First-principles data

- Pd₅Te (palladium telluride) (space group Cmmm), neutral Oᵢ, 36-atom cell: r²SCAN near-Fermi-level density of states (DOS, window half-width ≈ 0.4 eV) 0.687 states/eV per atom
- W2Mo3N5 (space group P-6m2), P substituting for N (site 1 of 3), 6.67% P: HSE06 near-Fermi-level density of states (DOS, window half-width ≈ 0.4 eV) 0.338 states/eV per atom
- Ag-Cu compound Ag₅Cu₂ (space group C2/m), neutral V(Cu), 35-atom cell: HSE06 near-Fermi-level density of states (DOS, window half-width ≈ 0.4 eV) 0.238 states/eV per atom
- CV₂ (space group P-3m1), Ir(V), 1 in 18: optB88-vdW near-Fermi-level density of states (DOS, window half-width ≈ 0.4 eV) 0.608 states/eV per atom
- Ti-Au compound TiAu₂ (space group I4/mmm), Sn(Ti), 20% Sn: optB88-vdW+SOC near-Fermi-level density of states (DOS, window half-width ≈ 0.4 eV) 0.774 states/eV per atom, net spin magnetic moment per cell 0.474 Bohr magnetons, maximum atom-resolved spin moment 0.093 Bohr magnetons, maximum absolute local orbital moment 0.017 Bohr magnetons
- Sc-Pt-Sn compound Sc₂Pt₃Sn (space group P-3m1): r2SCAN+SOC near-Fermi-level density of states (DOS, window half-width ≈ 0.4 eV) 0.467 states/eV per atom
- Co₄SSe₇ (space group R3): SCAN near-Fermi-level density of states (DOS, window half-width ≈ 0.4 eV) 0.741 states/eV per atom
- Y-Ir-Ga compound Y₂Ir₃Ga (space group P6₃/mmc): HISS near-Fermi-level density of states (DOS, window half-width ≈ 0.4 eV) 0.424 states/eV per atom